Calculated properties

## aqueous species Ta(C3H4O3)(OH)4⁻, octahedral, singlet, ligand bound by 1 alcohol O and 1 carboxyl O; ligand, in any protonation state: L-lactate
B3LYP-D4/C-PCM with 12 explicit outer waters results
mean bond length from Ta to the ligand's alcohol O: 1.978 Å
mean bond length from Ta to the ligand's carboxyl O: 2.150 Å
mean bond length from Ta to hydroxide: 1.981 Å
number of hydrogen bonds donated to the outer waters: 4
number of hydrogen bonds accepted from the outer waters: 8